DFT results

1. Ba3Cu2Sb4 (space group C2/m, No. 12): r2SCAN+rVV10 L* (CIELAB colour) 71, a* (CIELAB colour) 5, CIELAB b* (+ yellow, − blue) 1, chroma C* 5
2. NiIr2Pd (space group R-3m, No. 166): DFT (r2SCAN) L* (CIELAB colour) 89, a* (CIELAB colour) 2, CIELAB b* (+ yellow, − blue) 3, chroma C* 4
3. BaMg9Ag3 (space group C2/m, No. 12): DFT (r2SCAN) L* (CIELAB colour) 89, a* (CIELAB colour) -1, CIELAB b* (+ yellow, − blue) 1, chroma C* 1
4. MoRu3P2 (space group Pmc2_1, No. 26): DFT (r2SCAN) L* (CIELAB colour) 81, a* (CIELAB colour) -1, CIELAB b* (+ yellow, − blue) 4, chroma C* 4
5. LaRu2RhB2 (space group Cmmm, No. 65): DFT (r2SCAN) L* (CIELAB colour) 73, a* (CIELAB colour) 5, CIELAB b* (+ yellow, − blue) -1, chroma C* 5
6. NbPdGa (space group I4mm, No. 107): DFT (r2SCAN) L* (CIELAB colour) 77, a* (CIELAB colour) 1, CIELAB b* (+ yellow, − blue) 3, chroma C* 3
7. CuPtAsSe2 (space group Cmc21): DFT (r2SCAN) L* (CIELAB colour) 73, a* (CIELAB colour) -1, CIELAB b* (+ yellow, − blue) 3, chroma C* 3
8. WFe4Al5 (space group P4/mmm, No. 123): DFT (r2SCAN) L* (CIELAB colour) 78, a* (CIELAB colour) 1, CIELAB b* (+ yellow, − blue) 3, chroma C* 4